DFT results

YScRhIr (F-43m) / r2SCAN / states at the Fermi level: 0.31 per eV per atom
K6FeBr8 (I4/mmm) / r2SCAN+U+rVV10 / formation energy: -1.7 eV per atom